Calculated properties

With GGA-PBEsol, we obtain for Zr3PtPdNiAl3 (P-62m) an average volume per atom of 17 Å3/atom.

Calculations on Ir7Pd2 (P-62m) with GGA-PBEsol (remark: without LO-TO splitting) yield an ω_max(Γ) of 227 cm⁻¹.

Calculations on Mn3Sn2 (Pnma) with PBEsol+DMFT yield a largest persistent d-electron local moment in the paramagnet of 2.728 μ_B and a largest instantaneous d-shell moment m_inst of 3.097 μ_B.

Calculations on C10H8BCl2N2 (P-1) with rVV10 yield a bulk modulus B0 of 15 GPa.

Calculations on Cs2Ca2PAs (P4mm) with GGA-PBEsol yield a softest optical mode frequency at q = 0 (negative if unstable) of 45.01 cm⁻¹.

With r²SCAN+SOC, we obtain for CaZrN2 (P4/mmm) (P2/m order with 67% unlike pairs) (remark: doubtful: it includes the strain energy of another functional's geometry) an energy difference ΔE with respect to the R-3m ordered configuration of 264.4 meV/atom.

Calculations on C28H16S2 (P21/c) (pressure: 6 GPa) with HSE06+D3(BJ) (remark: doubtful: the cell isn't fully relaxed) yield a computed bandgap energy of 2.0 eV.

With GGA-PBEsol, we obtain for ZnTe a harmonic mean of the directional hole effective masses of 0.185 m_e, a Voigt–Reuss–Hill shear modulus of 24.46 GPa, a VRH Young's modulus of 63.26 GPa, an elastic constant C11 of 72.14 GPa and an elastic constant C12 of 40.41 GPa. Measurements on ZnTe (F-43m) find a hole mass of 0.65 m_e (zincblende), a shear modulus of 23.5 GPa, a Young's modulus of 60 GPa (polycrystal, 298 K), a C11 of 71.34 GPa (cubic, single crystal, 298 K) and a C12 of 40.78 GPa (cubic, single crystal, 298 K).

With MACE-MPA-0 (machine-learned potential), we obtain for In2PbFeCl6 (R-3) a Voigt–Reuss–Hill shear modulus of 7.58 GPa, a VRH Young's modulus of 20.70 GPa, an elastic constant C11 of 36.10 GPa, an elastic constant C12 of 24.80 GPa, an elastic constant C13 of 19.40 GPa and an elastic constant C33 of 33.25 GPa.

Calculations on CsRbLi2SSe (Amm2) with HSE yield an average volume per atom of 36 Å3/atom.

Calculations on Ni7Ge (P-6m2) ((0001) in-plane biaxial strain of +3.6%, no out-of-plane cell relaxation) with GGA-PBEsol yield a mean nearest-neighbour (NN) spacing of 2.501 Å, a d_min(Ge–first shell) of 2.519 Å and a longest Ge–X distance (X = first-shell neighbor) of 2.558 Å.

With EAM (force field), we obtain for Fe4Co6Pd5Pt (P-1) a Voigt–Reuss–Hill shear modulus of 49.51 GPa, a VRH Young's modulus of 135.9 GPa, a VRH Poisson's ratio of 0.373, a longitudinal acoustic velocity (polycrystalline average) of 4.777 km/s, a polycrystalline transverse sound velocity of 2.152 km/s and a Debye temperature from elastic constants of 310.0 K.

With SevenNet-0 (machine-learned potential), we obtain for Ca5Au4Tl (P4/mmm) an average volume per atom of 25 Å3/atom.

Calculations on La3MnSb5 (P63/mcm) with r²SCAN (remark: doubtful: it includes the strain energy of another functional's geometry) yield an enthalpy of formation of -1.0 eV/atom.

With MACE-MPA-0 (machine-learned potential), we obtain for Zr5In (Cmmm) a softest optical mode frequency at q = 0 (negative if unstable) of 74.73 cm⁻¹.

With r²SCAN, we obtain for Ga5AlN2As4 (Cm) (-1.5% strain applied along the [001] axis) a strain energy Es of 2.019 meV/atom and a uniaxial stress (tension positive) of -2.366 GPa.